ordered MgTe0.75Se0.25 in Cm; vdW-DF-C09; electron band mass: 0.21 m₀
BaMg2Sb2 in P-3m1; PBE+D3(BJ); electron band mass: 0.32 m₀